{"compound": "monoclinic HfO₂", "space_group": "P2₁/c, #14", "system": "pair made of strontium incorporated on the hafnium sublattice and sulfur incorporated on the oxygen sublattice (SrHf–SO), charge +1, spin 1/2, on the O site with 3 Hf at a mean 2.08 Å, about C1 symmetry, nucleus: Hf with 7 O at 2.09 to 2.25 Å and 1 S at 2.57 Å, 2.57 Å from the atom with the most spin", "method": "PBEsol on HSE06 geometries", "remark": "this charge is never the stable one", "N↑ − N↓ in the atom's Voronoi cell [electrons]": 0.003}
{"compound": "(101) surface of α-cristobalite SiO₂ with 4.9 Q³ silanols/nm²", "system": "band of the rock of CH3 bonded to Al (mixed with the motion of the slab's own bonds; the higher in wavenumber of 2 such; 2 modes per cell) at the reacting site after the step Hf-O-H* + AlMe3 → Hf-O-AlMe2* + CH4 (earlier: HfCl4 binds at O-H and loses Cl as HCl, then H2O replaces the grafted group's Cl with OH, releasing HCl (three times)), simulation cell of 1.6 nm²", "method": "r2SCAN+rVV10", "remark": "the product may have lower forms; less sure, as it couples to atoms that were held", "relative weight of the specified vibration in the band [%]": 42}